When In5P2S3Sb (Pmm2) is calculated with PET-OMat-S (machine-learned potential), the shear modulus (VRH average) is 14.79 GPa, the modulus of elasticity (Hill average) is 38.28 GPa, the frequency of the highest optical mode at Γ in the computed cell is 344.4 cm⁻¹, the E_mix (ref. In5Sb3S3 and In5P3S3, both Pmm2) is 14.71 meV/atom, the Voigt-Reuss-Hill Poisson ratio ν_VRH is 0.294 and the longitudinal wave speed c_L in a polycrystal is 3.407 km s⁻¹. We ran SevenNet-l3i5 (machine-learned potential) on intermetallic HfNi4 (I4/m) and found that its shear modulus (VRH average) is 52.77 GPa, its modulus of elasticity (Hill average) is 144.6 GPa, its elastic modulus C11 is 246.8 GPa, its elastic modulus C12 is 148.9 GPa, its elastic modulus C13 is 163.7 GPa and its elastic modulus C33 is 221.0 GPa. We ran PET-MAD-S 1.6 (machine-learned potential) on intermetallic WRh5 (Amm2) and found that its shear modulus (VRH average) is 113.1 GPa, its modulus of elasticity (Hill average) is 295.8 GPa, its Voigt-Reuss-Hill Poisson ratio ν_VRH is 0.308, its longitudinal wave speed c_L in a polycrystal is 5.441 km s⁻¹, its aggregate shear-wave velocity V_S is 2.867 km s⁻¹ and its θ_D from the mean sound velocity is 395.5 K. When Al3Au3S5Se (Cm) is calculated with MACE-MPA-0 (machine-learned potential), the shear modulus (VRH average) is 27.24 GPa, the modulus of elasticity (Hill average) is 73.20 GPa, the frequency of the highest optical mode at Γ in the computed cell is 420.4 cm⁻¹, the E_mix (ref. AuAlS2 and AuAlSe2, both R-3m) is 6.932 meV/atom, the Voigt-Reuss-Hill Poisson ratio ν_VRH is 0.344 and the longitudinal wave speed c_L in a polycrystal is 4.306 km s⁻¹. We ran PET-OMAD-S (machine-learned potential) on HfSc5Au8 (Cmmm) and found that its shear modulus (VRH average) is 46.09 GPa, its modulus of elasticity (Hill average) is 120.9 GPa, its frequency of the highest optical mode at Γ in the computed cell is 224.3 cm⁻¹, its E_mix (ref. Sc3Au4 and Hf3Au4, both I4/mmm) is 17.42 meV/atom, its Voigt-Reuss-Hill Poisson ratio ν_VRH is 0.312 and its longitudinal wave speed c_L in a polycrystal is 3.667 km s⁻¹. We ran r²SCAN+D3(BJ) on GaGeTe3 (P-31m) and found that its shear modulus (VRH average) is 14.62 GPa, its modulus of elasticity (Hill average) is 37.37 GPa, its elastic modulus C11 is 86.22 GPa, its elastic modulus C12 is 32.69 GPa, its elastic modulus C13 is 8.31 GPa and its elastic modulus C33 is 28.78 GPa. When Lu4SSeTe2 (P2/m) is calculated with PET-OMAD-S (machine-learned potential), the shear modulus (VRH average) is 26.33 GPa, the modulus of elasticity (Hill average) is 69.75 GPa, the frequency of the highest optical mode at Γ in the computed cell is 312.3 cm⁻¹, the Voigt-Reuss-Hill Poisson ratio ν_VRH is 0.325, the longitudinal wave speed c_L in a polycrystal is 3.289 km s⁻¹ and the aggregate shear-wave velocity V_S is 1.676 km s⁻¹. When lanthanum rhodium oxide (LaRh2O6) (P-31m) is calculated with MACE-MPA-0 (machine-learned potential), the shear modulus (VRH average) is 44.56 GPa, the modulus of elasticity (Hill average) is 120.2 GPa, the elastic modulus C11 is 209.3 GPa, the elastic modulus C12 is 106.7 GPa, the elastic modulus C13 is 104.0 GPa and the elastic modulus C33 is 160.3 GPa. When Ti3MnO8 (Cm) is calculated with r²SCAN, the shear modulus (VRH average) is 73.57 GPa, the modulus of elasticity (Hill average) is 196.5 GPa, the maximum local spin moment is 2.510 Bohr magnetons, the Voigt-Reuss-Hill Poisson ratio ν_VRH is 0.335, the longitudinal wave speed c_L in a polycrystal is 8.718 km s⁻¹ and the aggregate shear-wave velocity V_S is 4.341 km s⁻¹. When ordered Hf0.5Ti0.5Ni4 (P4/m) is calculated with SevenNet-l3i5 (machine-learned potential), the shear modulus (VRH average) is 58.92 GPa, the modulus of elasticity (Hill average) is 160.6 GPa, the frequency of the highest optical mode at Γ in the computed cell is 260.6 cm⁻¹, the E_mix (ref. TiNi4 and HfNi4, both I4/m) is 1.666 meV/atom, the Voigt-Reuss-Hill Poisson ratio ν_VRH is 0.363 and the longitudinal wave speed c_L in a polycrystal is 5.330 km s⁻¹. When cadmium mercury oxide (Cd2HgO3) (R-3m) is calculated with MACE-MPA-0 (machine-learned potential), the shear modulus (VRH average) is 17.85 GPa, the modulus of elasticity (Hill average) is 50.29 GPa, the elastic modulus C11 is 113.2 GPa, the elastic modulus C12 is 62.80 GPa, the elastic modulus C13 is 75.22 GPa and the elastic modulus C33 is 217.4 GPa. When Al3As2GaP2 (I4/mmm) is calculated with MACE-MPA-0 (machine-learned potential), the shear modulus (VRH average) is 44.65 GPa, the modulus of elasticity (Hill average) is 115.6 GPa, the E_mix (ref. Al2PAs and Ga2PAs, both P4/mmm) is 10.17 meV/atom, the Voigt-Reuss-Hill Poisson ratio ν_VRH is 0.294, the longitudinal wave speed c_L in a polycrystal is 5.955 km s⁻¹ and the aggregate shear-wave velocity V_S is 3.216 km s⁻¹. We ran PET-MAD-S 1.6 (machine-learned potential) on Ir21AlCd2 (Immm) and found that its shear modulus (VRH average) is 137.4 GPa, its modulus of elasticity (Hill average) is 350.4 GPa, its frequency of the highest optical mode at Γ in the computed cell is 275.9 cm⁻¹, its E_mix (ref. Ir7Cd and Ir7Al, both Fm-3m) is -8.073 meV/atom, its Voigt-Reuss-Hill Poisson ratio ν_VRH is 0.275 and its longitudinal wave speed c_L in a polycrystal is 4.647 km s⁻¹. When palladium nickel selenide (PdNi5Se8) (F-43m) is calculated with MACE-MPA-0 (machine-learned potential), the shear modulus (VRH average) is 27.03 GPa, the modulus of elasticity (Hill average) is 73.80 GPa, the elastic modulus C11 is 121.0 GPa, the elastic modulus C12 is 76.40 GPa, the elastic modulus C44 is 30.75 GPa and the Voigt-Reuss-Hill Poisson ratio ν_VRH is 0.365. When Zr4Ti4Zn4GaSi3 (I222) is calculated with PET-MAD-S 1.6 (machine-learned potential), the shear modulus (VRH average) is 53.95 GPa, the modulus of elasticity (Hill average) is 140.1 GPa, the frequency of the highest optical mode at Γ in the computed cell is 328.9 cm⁻¹, the E_mix (ref. ZrTiZnGa and ZrTiZnSi, both I-4m2) is -3.039 meV/atom, the Voigt-Reuss-Hill Poisson ratio ν_VRH is 0.298 and the longitudinal wave speed c_L in a polycrystal is 5.543 km s⁻¹. We ran MACE-MPA-0 (machine-learned potential) on La3BiIn4O12 (Pm) and found that its shear modulus (VRH average) is 54.43 GPa, its modulus of elasticity (Hill average) is 144.1 GPa, its frequency of the highest optical mode at Γ in the computed cell is 558.1 cm⁻¹, its E_mix (ref. BiInO3 and LaInO3, both Pnma) is 1.119 meV/atom, its Voigt-Reuss-Hill Poisson ratio ν_VRH is 0.324 and its longitudinal wave speed c_L in a polycrystal is 5.318 km s⁻¹. When intermetallic Cr4Ru8Be3Sn (Pm-3m) is calculated with MACE-MPA-0 (machine-learned potential), the shear modulus (VRH average) is 88.87 GPa, the modulus of elasticity (Hill average) is 232.8 GPa, the frequency of the highest optical mode at Γ in the computed cell is 373.6 cm⁻¹, the E_mix (ref. CrRu2Sn and CrRu2Be, both Fm-3m) is 43.74 meV/atom, the Voigt-Reuss-Hill Poisson ratio ν_VRH is 0.310 and the longitudinal wave speed c_L in a polycrystal is 5.819 km s⁻¹. We ran SevenNet-0 (machine-learned potential) on intermetallic LaGa2 (P6/mmm) and found that its shear modulus (VRH average) is 17.57 GPa, its modulus of elasticity (Hill average) is 48.41 GPa, its elastic modulus C11 is 100.8 GPa, its elastic modulus C12 is 68.85 GPa, its elastic modulus C13 is 49.16 GPa and its elastic modulus C33 is 75.03 GPa. When intermetallic SrMg2In6 (Immm) is calculated with MACE-MPA-0 (machine-learned potential), the shear modulus (VRH average) is 10.34 GPa, the modulus of elasticity (Hill average) is 28.10 GPa, the Voigt-Reuss-Hill Poisson ratio ν_VRH is 0.360, the longitudinal wave speed c_L in a polycrystal is 2.967 km s⁻¹, the aggregate shear-wave velocity V_S is 1.389 km s⁻¹ and the θ_D from the mean sound velocity is 152.6 K. When In2S2Se (C2/c) is calculated with PET-OMAD-S (machine-learned potential), the shear modulus (VRH average) is 22.34 GPa, the modulus of elasticity (Hill average) is 60.76 GPa, the Voigt-Reuss-Hill Poisson ratio ν_VRH is 0.360, the longitudinal wave speed c_L in a polycrystal is 4.364 km s⁻¹, the aggregate shear-wave velocity V_S is 2.041 km s⁻¹ and the θ_D from the mean sound velocity is 240.3 K. We ran r²SCAN on ordered Mg2Si0.5Ge0.5 (P4/mmm) and found that its shear modulus (VRH average) is 50.86 GPa, its modulus of elasticity (Hill average) is 118.0 GPa, its E_mix (ref. Mg2Ge and Mg2Si, both Fm-3m) is -0.059 meV/atom, its Voigt-Reuss-Hill Poisson ratio ν_VRH is 0.160, its longitudinal wave speed c_L in a polycrystal is 6.983 km s⁻¹ and its aggregate shear-wave velocity V_S is 4.441 km s⁻¹. When intermetallic Ti2Co3Pt3 (R-3m) is calculated with MACE-MPA-0 (machine-learned potential), the shear modulus (VRH average) is 124.0 GPa, the modulus of elasticity (Hill average) is 317.6 GPa, the elastic modulus C11 is 433.9 GPa, the elastic modulus C12 is 164.4 GPa, the elastic modulus C13 is 135.5 GPa and the elastic modulus C33 is 428.0 GPa. We ran PET-MAD-S 1.6 (machine-learned potential) on AlGa5P4Sb2 (Cm) and found that its shear modulus (VRH average) is 39.48 GPa, its modulus of elasticity (Hill average) is 98.65 GPa, its frequency of the highest optical mode at Γ in the computed cell is 446.8 cm⁻¹, its Voigt-Reuss-Hill Poisson ratio ν_VRH is 0.249, its Vickers hardness H_V from an empirical formula is 5.961 GPa and its longitudinal wave speed c_L in a polycrystal is 5.149 km s⁻¹. When intermetallic MoCu5 (R32) is calculated with PET-OMat-S (machine-learned potential), the shear modulus (VRH average) is 40.79 GPa, the modulus of elasticity (Hill average) is 112.6 GPa, the elastic modulus C11 is 240.4 GPa, the elastic modulus C12 is 138.9 GPa, the elastic modulus C13 is 104.0 GPa and the elastic modulus C33 is 238.5 GPa.